Calculated properties

DFT (PBEsol) predicts that a neutral Ta vacancy (site 2 of 3) in Ta4As3P [C2] (32-atom cell, from the pure elements) (remark: doubtful: it includes the strain energy of another functional's geometry) has a ΔEf of 3.50 eV.
DFT (PBEsol) predicts that a neutral missing S atom (V_S) in a sheet of hafnium disulphide (36-atom simulation cell, Hf-rich chemical potentials) has a ΔEf of -0.22 eV.